| formula | space group | method | cell parameter a [angstrom] | c-axis lattice parameter [angstrom] |
|---|---|---|---|---|
| hexagonal ErHo7FeCd3 | P63mc, #186 | PBE | 10.20 | 7.053 |